DFT results

compound, symmetry, theory, result
C4H6O2N2, "P21/c, monoclinic", HSE06, theoretical band gap 5.8 eV
FeNpTiO6, "P42nm, tetragonal", r2SCAN+U shifted to the HSE06 gap, n⊥c (λ = 589 nm) 2.63; real part of the refractive index for E ∥ c at 589 nm 2.97
PuFeAl, "C2/m, monoclinic", r2SCAN, average Bader volume per Pu atom 22.0 Å3; average Bader volume per Fe atom 18.1 Å3; average Bader volume per Al atom 15.2 Å3
SrMg6Zn6, Immm, r2SCAN, mean atomic volume 19 Å³/atom